DFT results

Calculations on a (11-20)-oriented surface of trigonal Al3Cu3Pt4 (space group No. 156) (8.3 Å film) with HSE (remark: doubtful: it includes the strain energy of another functional's geometry) yield a surface energy γ of 1.31 J/m2.